Computed values

RuAsP (P2/m); r2SCAN, averaged at 300 K; ⟨mh*⟩ 0.27 mₑ
paraelectric strontium bismuth tantalum oxide (No. 139); r2SCAN, averaged at 300 K; ⟨mh*⟩ 3.85 mₑ